DFT (PBEsol) run on AgCuGa (#156) finished: elastic-constant Debye temperature T_D = 240.8 K
DFT (PBEsol) run on B2 ZrRu finished: elastic-constant Debye temperature T_D = 389.0 K